Task: estimate the RPBE result for the coincidence interface of Cu(111) with Al-terminated wurtzite AlN(0001) (matched at 13:9 surface cells, rotated by 13.9°, AlN strained by -2.2% and -2.2%) (remark: not checked against measurements; an idealized interface).
Answer: energy per unit area to cleave the Cu just behind its interfacial layer 1.93 J/m^2